According to r2SCAN, complex of one oxygen vacancy and 2 fluorine atoms near the a-HfO₂/a-In₃GaZn₂O₈ interface (6.4 Å into the amorphous In3GaZn2O8 from interface 1) (remark: one site in one model; shallow levels aren't counted) has a stable charge state q for any EF in the a-In₃GaZn₂O₈ gap of 0.00 e. According to r2SCAN, interstitial H near the a-Al₂O₃/a-In₃GaZn₂O₈ interface (0.2 Å into the amorphous Al2O3 from interface 2, bonded to 1 O at charge +1, bonded to 1 Ga at charge -1) (remark: one site in one model; shallow levels aren't counted; its depth differs with its charge) has a stable charge state q for any EF in the a-In₃GaZn₂O₈ gap of 1 e.